Compound; System; Method; Remark; Result
amorphous InGaZnO4; "O atom (bonded to 1 Ga and 3 Zn; to 1 In, 1 Ga and 3 Zn without the defect; 2.77 Å from the defect) at an O vacancy (charge +2; the missing O was bonded to 2 In, 1 Ga and 1 Zn; nearest metals Ga at 2.2 Å, Zn at 2.4 Å, In at 2.4 Å, In at 3.0 Å and Zn at 3.4 Å)"; HSE06 on r2SCAN geometries; "such values missed their lab check; a learned potential made the glass"; quadrupole coupling C_Q of ¹⁷O 2.47 MHz
amorphous mixed oxide of indium, gallium and zinc in the atomic proportions 1:3:2; O atom (bonded to 1 In and 3 Zn at 1.96 to 2.11 Å), defect-free quenched configuration #3; LAK on r2SCAN geometries; "such values missed their lab check; a learned potential made the glass; the sign means little, as η is near 1"; quadrupole coupling C_Q of ¹⁷O 1.91 MHz
amorphous mixed oxide of indium, gallium and zinc in the atomic proportions 2:3:1; "O atom (bonded to 1 In, 1 Ga and 2 Zn; 3.74 Å from the defect) at an O vacancy holding two H (charge 0; as two H on metals; the missing O was bonded to 1 In and 2 Ga; nearest metals Ga at 1.8 Å, In at 2.1 Å, Ga at 2.5 Å, Zn at 3.3 Å and Ga at 3.4 Å)"; HSE06 on r2SCAN geometries; "such values missed their lab check; a learned potential made the glass"; quadrupole coupling C_Q of ¹⁷O 2.64 MHz
amorphous mixed oxide of indium, gallium and zinc in the atomic proportions 2:2:1; O atom (bonded to 2 In and 1 Ga at 1.81 to 2.13 Å) (the lower in coupling of 2 such), defect-free quenched configuration #3; r2SCAN with semicore states; "such values missed their lab check; a learned potential made the glass"; quadrupole coupling C_Q of ¹⁷O 4.71 MHz
amorphous mixed oxide of indium, gallium and zinc in the atomic proportions 1:1:2; "O atom (neighbours Zn at 1.83 Å (which has 3 O), Ga at 1.85 Å (4 O), Zn at 1.95 Å (5 O); 3.5 Å from the defect) at an O vacancy holding one H (charge +1; as H on metal; the missing O was bonded to 1 Ga and 2 Zn; nearest metals Ga at 1.8 Å, Zn at 2.0 Å, Zn at 2.5 Å, Zn at 3.5 Å and Zn at 3.7 Å)"; HSE06 on r2SCAN geometries; "such values missed their lab check; a learned potential made the glass"; "quadrupole coupling C_Q of ¹⁷O 4.70 MHz; field-gradient asymmetry η 0.60"